{"formula": "MnGe2I6", "sg": "P-31m", "xc": "r2SCAN+U+rVV10", "effective hole mass parallel to the ab plane [mₑ]": 1.1, "m*_h,∥c [mₑ]": 1.5}
{"formula": "SrAgAlF6", "sg": "P-31c", "xc": "r²SCAN", "effective hole mass parallel to the ab plane [mₑ]": 43}
{"formula": "Ba4B11O20F", "sg": "Cmc21", "xc": "r²SCAN", "m*_h,∥c [mₑ]": 11}
{"formula": "RbAg2AsSe4", "sg": "I222", "xc": "r2SCAN+rVV10", "hole effective mass along the b axis [mₑ]": 0.34, "m*_h,a [mₑ]": 0.36, "m*_h,∥c [mₑ]": 0.56}
{"formula": "BiFeCr2O8", "sg": "C2/m", "xc": "r2SCAN+U", "hole mass m_h at 21 degrees from [101] [mₑ]": 1.0, "hole effective mass along the b axis [mₑ]": 1.7, "hole mass m_h at 17 degrees from [10−1] [mₑ]": 2.7}
{"formula": "BaCeCrN4", "sg": "P21/m", "xc": "r²SCAN", "hole mass m_h at 3 degrees from [101] [mₑ]": 1.6, "hole effective mass along the b axis [mₑ]": 2.0, "hole mass m_h at 11 degrees from [10−1] [mₑ]": 23}
{"formula": "K3In3RuO8", "sg": "R-3m", "xc": "r²SCAN", "effective hole mass parallel to the ab plane [mₑ]": 6.5}
{"formula": "BiCuF5", "sg": "C2/c", "xc": "r²SCAN", "hole effective mass along the b axis [mₑ]": 3.2, "hole mass 10° off the bc-plane normal [mₑ]": 13, "effective hole mass along a direction tilted 10° from the c axis [mₑ]": 21}
{"formula": "NdZnAsO", "sg": "P4/nmm", "xc": "r²SCAN", "effective hole mass parallel to the ab plane [mₑ]": 0.31, "m*_h,∥c [mₑ]": 2.1}
{"formula": "LuOsH5", "sg": "Cmcm", "xc": "r²SCAN", "m*_h,∥c [mₑ]": 0.46, "m*_h,a [mₑ]": 8.0, "hole effective mass along the b axis [mₑ]": 42}
{"formula": "AuCl2", "sg": "P-1", "xc": "r2SCAN+rVV10", "valence-band hole effective mass at an angle of 3° to a [mₑ]": 0.85, "hole mass m_h at 24 degrees from [011] [mₑ]": 7.0, "hole mass m_h at 23 degrees from [01−1] [mₑ]": 18}
{"formula": "hcp Xe", "sg": "P63/mmc", "xc": "r2SCAN+rVV10", "effective hole mass parallel to the ab plane [mₑ]": 3.8, "m*_h,∥c [mₑ]": 3.4}
{"formula": "SrLaCoFeO6", "sg": "Cm", "xc": "r2SCAN+U", "effective hole mass along a direction tilted 17° from the c axis [mₑ]": 0.43, "hole mass 17° off the bc-plane normal [mₑ]": 0.47, "hole effective mass along the b axis [mₑ]": 0.50}
{"formula": "Ba3MoO6", "sg": "P21/c", "xc": "r²SCAN", "hole effective mass along the b axis [mₑ]": 3.6, "m_h* (14° from c*) [mₑ]": 4.9, "valence-band hole effective mass at an angle of 14° to a [mₑ]": 7.9}
{"formula": "InF3", "sg": "R-3c", "xc": "r²SCAN", "effective hole mass parallel to the ab plane [mₑ]": 6.2, "m*_h,∥c [mₑ]": 5.1}
{"formula": "C21H14ClNO", "sg": "P-1", "xc": "r2SCAN+rVV10", "hole mass m_h at 8 degrees from [10−1] [mₑ]": 7.0, "hole mass 24° off the bc-plane normal [mₑ]": 30, "hole mass 6° off the (010) normal [mₑ]": 42}
{"formula": "Cs3Pd2Cl7", "sg": "I4/mmm", "xc": "r2SCAN+rVV10", "effective hole mass parallel to the ab plane [mₑ]": 0.33, "m*_h,∥c [mₑ]": 9.5}
{"formula": "NaTlS3", "sg": "Cm", "xc": "r2SCAN+rVV10", "m_h* (13° from c*) [mₑ]": 1.3, "hole effective mass along the b axis [mₑ]": 2.6, "valence-band hole effective mass at an angle of 13° to a [mₑ]": 5.7}
{"formula": "K3Pr2ErTe6", "sg": "C2/m", "xc": "r2SCAN+rVV10", "m*_h,a [mₑ]": 0.40, "hole effective mass along the b axis [mₑ]": 0.40, "out-of-plane hole effective mass (⊥ ab) [mₑ]": 2.1}
{"formula": "LiFeSiO4", "sg": "Pc", "xc": "r2SCAN+U", "hole mass m_h at 23 degrees from [101] [mₑ]": 4.3, "hole mass m_h at 8 degrees from [10−1] [mₑ]": 18}
{"formula": "Na2SrZnAs2", "sg": "Pmc21", "xc": "r²SCAN", "m*_h,a [mₑ]": 0.20, "m*_h,∥c [mₑ]": 1.2, "hole effective mass along the b axis [mₑ]": 16}
{"formula": "YBrF2", "sg": "R-3m", "xc": "r2SCAN+rVV10", "effective hole mass parallel to the ab plane [mₑ]": 1.5}
{"formula": "Pm6CrSi2S14", "sg": "P1", "xc": "r²SCAN", "hole mass m_h at 13 degrees from [1−1−1] [mₑ]": 5.3, "hole mass m_h at 20 degrees from [111] [mₑ]": 17, "hole mass m_h at 8 degrees from [01−1] [mₑ]": 28}
{"formula": "BaNb2O3(PO4)2", "sg": "R-3c", "xc": "r²SCAN", "effective hole mass parallel to the ab plane [mₑ]": 8.8, "m*_h,∥c [mₑ]": 8.2}